Computed values

HSE06 hybrid DFT predicts that Hf on Al's site next to a vacancy of Al in α-Al2O3 (R-3c) (charge 0, spin 1, about C1 symmetry, nucleus: O with 3 Al at 1.88 to 1.95 Å, with the most spin) has a Np↑ − Np↓ in the atom's PAW sphere of 0.649 electrons. HSE06 hybrid DFT gives the vacancy–magnesium complex (v_O–Mg_Hf) in polar orthorhombic HfO2 (#29) (charge -1, spin 1/2, on the O site with 3 Hf at a mean 2.10 Å, about C1 symmetry, nucleus: O with 3 Hf at 2.06 to 2.15 Å and 1 Mg at 2.47 Å, 4.18 Å from the atom with the most spin) (remark: the electron may be partly the host's own) a Np↑ − Np↓ in the atom's PAW sphere of 0.008 electrons. HSE06 hybrid DFT gives an antimony substitutional on nitrogen (Sb_N) in AlN (aluminum nitride) (charge +3, spin 3/2, about C3v symmetry, nucleus: N with 4 Al at 1.82 to 1.91 Å, 3.42 Å from the atom with the most spin, mean of 3 alike) (remark: the ground state is unsure) a Np↑ − Np↓ in the atom's PAW sphere of 0.035 electrons.